DFT results

TiMo3Se8 [P-6m2] by MVS => D(E) averaged from about 0.4 eV below to about 0.4 eV above E_F 0.151 states/eV per atom